formula & space group & theory & formation energy per atom [eV per atom] \\
\hline
AuIn$_{2}$Sn$_{2}$Sb & R$\bar{3}$m & DFT-r2SCAN & 0.00 \\